compound & space group & lab value & functional & result \\
\hline
Cu2Al3Si3P8 & P-4 & - & r²SCAN & ρ_calc 2.99 g/cm³; energy relative to the most stable decomposition products 38 meV atom⁻¹; cohesive energy (E_coh) 4.14 eV per atom; DOS at the Fermi level 0.42 per eV per atom \\
Li2BaSrBi2 & P-3m1 & - & r2SCAN+rVV10 & ρ_calc 5.88 g/cm³; energy relative to the most stable decomposition products 3 meV atom⁻¹; cohesive energy (E_coh) 3.10 eV per atom \\
ScCu2Zn2Ga & Cmmm & - & r²SCAN & ρ_calc 6.95 g/cm³; energy relative to the most stable decomposition products 34 meV atom⁻¹; cohesive energy (E_coh) 3.25 eV per atom; DOS at the Fermi level 0.35 per eV per atom \\
KO4Re & P21/m & KO4Re (tetragonal, I41/a): density = 4.68 g/cm³ & r²SCAN & ρ_calc 4.49 g/cm³; cohesive energy (E_coh) 5.31 eV per atom \\
LaO2SeY & P3m1 & - & r²SCAN & ρ_calc 5.90 g/cm³; energy relative to the most stable decomposition products 31 meV atom⁻¹; cohesive energy (E_coh) 6.63 eV per atom \\
As4GeSiZn2 & P2221 & - & r2SCAN+rVV10 & ρ_calc 5.07 g/cm³; energy relative to the most stable decomposition products 1 meV atom⁻¹; cohesive energy (E_coh) 3.30 eV per atom \\
Nb3S8W & R3m & - & optB86b-vdW & ρ_calc 5.27 g/cm³; energy relative to the most stable decomposition products 15 meV atom⁻¹; DOS at the Fermi level 0.66 per eV per atom \\
SnCl2 & P-3m1 & SnCl2 (Pnma): density = 3.95 g/cm³ (given as specific gravity), cohesive energy = 870.6 kJ/mol (enthalpy of atomisation at 298.15 K) & r2SCAN+rVV10 & ρ_calc 3.55 g/cm³; energy relative to the most stable decomposition products 102 meV atom⁻¹; cohesive energy (E_coh) 3.15 eV per atom \\
Ru2ScSi2 & I4/mmm & - & r²SCAN & ρ_calc 6.43 g/cm³; energy relative to the most stable decomposition products 12 meV atom⁻¹; cohesive energy (E_coh) 6.03 eV per atom; DOS at the Fermi level 0.49 per eV per atom \\
MgCuAl & P-62m & - & r²SCAN & ρ_calc 4.08 g/cm³; energy relative to the most stable decomposition products 80 meV atom⁻¹; cohesive energy (E_coh) 3.20 eV per atom; DOS at the Fermi level 0.28 per eV per atom \\
O2RbSc & P63/mmc & - & r²SCAN & ρ_calc 4.61 g/cm³; energy relative to the most stable decomposition products -27 meV atom⁻¹; cohesive energy (E_coh) 5.55 eV per atom \\
Fe2SiTi & I4/mmm & - & r²SCAN & ρ_calc 6.92 g/cm³; cohesive energy (E_coh) 5.14 eV per atom \\
OSb2Se2 & C2 & - & vdW-DF-cx & ρ_calc 6.10 g/cm³; DOS at the Fermi level 0.00 per eV per atom \\
STa2 & P4/nmm & - & r2SCAN+rVV10 & ρ_calc 12.90 g/cm³; energy relative to the most stable decomposition products 50 meV atom⁻¹; cohesive energy (E_coh) 7.28 eV per atom; DOS at the Fermi level 0.61 per eV per atom \\
Br2SeSn2 & P21/m & - & r2SCAN+rVV10 & ρ_calc 5.11 g/cm³; energy relative to the most stable decomposition products 42 meV atom⁻¹; cohesive energy (E_coh) 3.17 eV per atom \\
rock-salt ThC & Fm-3m & density = 10.65 g/cm³ (given as specific gravity), cohesive energy = 1435 kJ/mol (heats of formation) & r²SCAN & ρ_calc 10.51 g/cm³; energy relative to the most stable decomposition products -2 meV atom⁻¹; cohesive energy (E_coh) 7.19 eV per atom; DOS at the Fermi level 0.40 per eV per atom \\
F3InSn & P21/c & - & r²SCAN & ρ_calc 4.62 g/cm³; energy relative to the most stable decomposition products 88 meV atom⁻¹; cohesive energy (E_coh) 3.81 eV per atom \\
YNiAl4 & Cmcm & - & r²SCAN & ρ_calc 4.15 g/cm³; energy relative to the most stable decomposition products -3 meV atom⁻¹; cohesive energy (E_coh) 4.44 eV per atom; DOS at the Fermi level 0.32 per eV per atom \\
Cl6NiRb2 & Fm-3m & - & r2SCAN+rVV10 & ρ_calc 3.26 g/cm³; energy relative to the most stable decomposition products -10 meV atom⁻¹; cohesive energy (E_coh) 3.11 eV per atom \\
Zn5Te4I2 & P-4m2 & - & optB86b-vdW & ρ_calc 5.33 g/cm³; energy relative to the most stable decomposition products 3 meV atom⁻¹ \\
Sr2Pt2Al & Immm & - & r²SCAN & ρ_calc 8.23 g/cm³; energy relative to the most stable decomposition products 28 meV atom⁻¹; cohesive energy (E_coh) 4.65 eV per atom; DOS at the Fermi level 0.38 per eV per atom \\
CrNb4Te4 & I4/m & - & r²SCAN & ρ_calc 7.42 g/cm³; energy relative to the most stable decomposition products 67 meV atom⁻¹; cohesive energy (E_coh) 4.64 eV per atom \\
Ac3GaBr3 & Pm-3m & - & r2SCAN+rVV10 & ρ_calc 6.45 g/cm³; energy relative to the most stable decomposition products 26 meV atom⁻¹; cohesive energy (E_coh) 4.25 eV per atom; DOS at the Fermi level 0.21 per eV per atom \\
BF3Lu2O3 & R32 & - & r²SCAN & ρ_calc 6.68 g/cm³; energy relative to the most stable decomposition products 47 meV atom⁻¹; cohesive energy (E_coh) 6.65 eV per atom \\
Br2OPb2 & Ibam & - & r2SCAN+rVV10 & ρ_calc 7.12 g/cm³; energy relative to the most stable decomposition products 28 meV atom⁻¹; cohesive energy (E_coh) 3.58 eV per atom \\
H3PdSc & Cmcm & - & r²SCAN & ρ_calc 5.72 g/cm³; energy relative to the most stable decomposition products 50 meV atom⁻¹; cohesive energy (E_coh) 3.54 eV per atom; DOS at the Fermi level 0.28 per eV per atom \\
BCaOs & P4/nmm & - & GGA-PBEsol & ρ_calc 6.33 g/cm³; DOS at the Fermi level 0.70 per eV per atom \\
C3ClSe & Pma2 & - & r2SCAN+D4 & ρ_calc 2.86 g/cm³; energy relative to the most stable decomposition products 380 meV atom⁻¹ \\
BrClCr2Se2 & Pmm2 & - & r2SCAN+rVV10 & ρ_calc 4.64 g/cm³; energy relative to the most stable decomposition products 17 meV atom⁻¹; cohesive energy (E_coh) 3.67 eV per atom \\
AgNaO2 & Cmcm & - & r²SCAN & ρ_calc 4.71 g/cm³; energy relative to the most stable decomposition products 71 meV atom⁻¹; cohesive energy (E_coh) 3.15 eV per atom \\
Ba2O6SnTe & Fm-3m & - & r2SCAN+rVV10 & ρ_calc 6.86 g/cm³; energy relative to the most stable decomposition products 122 meV atom⁻¹; cohesive energy (E_coh) 4.98 eV per atom \\
SrAg2Si2 & I4/mmm & density = 5.94 g/cm³ (ThCr2Si2 type, X-ray density, X-ray diffraction) & r²SCAN & ρ_calc 5.91 g/cm³; energy relative to the most stable decomposition products 9 meV atom⁻¹; cohesive energy (E_coh) 3.68 eV per atom; DOS at the Fermi level 0.28 per eV per atom \\